Calculated properties

According to PBE, Cd<sub>2</sub>HgS<sub>2</sub>Te(11-20) (P3m1) (6.4 Å film) has an ionization potential (IP) of 5.4 eV.
At the PBE level, the (11-20) surface of LiCuClBr (P3m1) (7.8 Å film) (remark: doubtful: it includes the strain energy of another functional's geometry) shows a surface energy per unit area of 0.0 J/m².
At the r²SCAN+rVV10 level, a Pb-for-In substitution (next to 1 As and 3 P) in In<sub>6</sub>SbAs<sub>2</sub>P<sub>3</sub> (P31m) (16.7% Pb) (remark: doubtful) shows a cell spin magnetic moment of 0.375 Bohr magnetons and a largest on-site spin moment of 0.053 Bohr magnetons.
According to PBEsol, a sheet of Sn2ZrPtS8 (remark: doubtful) has a CBM effective mass of 0.40 m_e.
At the r²SCAN level, a neutral Ge vacancy (site 1 of 2) in Ge<sub>5</sub>SiN<sub>8</sub> (I-4) (28-atom cell) shows an average displacement of first-nearest-neighbor atoms away from the defect site of -0.003 angstrom and a greatest distance moved by any host atom of 0.081 angstrom.
At the PBE level, a (10-10) film of tantalum mononitride (about 8 Å thick) shows a mean density of states in a window of roughly ±0.2 eV centred on E<sub>F</sub> of 0.380 states/eV per atom.
At the PBEsol level, GaB<sub>3</sub>As<sub>4</sub> (P-43m) shows a formation enthalpy of 0.1 eV atom⁻¹.
Experiment gives MgTe (P63mc) a band gap of 3.49 eV (β, wurtzite, direct). At the PBE+D3 level, wurtzite magnesium telluride shows a calculated widest band gap in the vicinity of the Fermi level of 2.327 eV and a calculated HOMO-LUMO gap of 2.327 eV.